Computed values

[HSE06] H_i at the SiO2/Al0.25Ga0.75N interface for both polarities of Al0.25Ga0.75N, 1.5 Å into the amorphous SiO2 from interface 1, the metal face, (0001), of Al0.25Ga0.75N against SiO2, bonded to 1 N at charge +1, bonded to 1 Al at charge -1 (remark: one site in one model; a metastable level; the H stays a proton, with its electrons on the stack's own atoms; this method missed its lab check): transition level above valence band of Al0.25Ga0.75N (0/-1) = 1.54 eV, transition level below conduction band of Al0.25Ga0.75N (0/-1) = 2.18 eV, transition level above valence band of amorphous SiO2 (0/-1) = 2.54 eV, transition level below conduction band of amorphous SiO2 (0/-1) = 4.94 eV
[HSE06] near-interface V_Ga-H defect at Si3N4 on the polar faces of Al0.25Ga0.75N, 3.2 Å into the Al0.25Ga0.75N from interface 1, the metal face, (0001), of Al0.25Ga0.75N against Si3N4 (remark: one site in one model; the defect moves or rebonds away from this site; includes a wider rearrangement of the stack; a broken-symmetry spin state; this method missed its lab check): transition level above valence band of Al0.25Ga0.75N (+4/+1) = 0.68 eV